r²SCAN+rVV10 gives a lone osmium adatom on monolayer MoTe₂ (remark: this method missed its lab check on metal adatoms; one such structure, met by chance) an adsorption energy from the free atom, once it has entered or rearranged the surface of -5.209 eV.